Simulation summary

| Formula | System | Theory | Remark | Initial-state contribution to the O 1s binding energy shift from the average over O atoms in the defect-free film [eV] | Defect-induced initial-state shift in the O 1s binding energy of the same atom [eV] |
|---|---|---|---|---|---|
| amorphous InGaZnO4 | O atom (bonded to 1 In, 1 Ga and 1 Zn; 3.82 Å from the defect) at interstitial H (charge -1; as H on metal; nearest metals Ga at 1.6 Å, Zn at 1.8 Å, Zn at 2.9 Å, Ga at 3.1 Å and Zn at 3.5 Å) | r2SCAN | not checked against measurements; a learned potential made the glass; usually not the lowest form at this charge; includes a lasting rearrangement of the glass; without the cell's charged background, about 0.2 eV higher per unit of positive charge; with the core hole its sign may differ | -0.54 | -0.10 |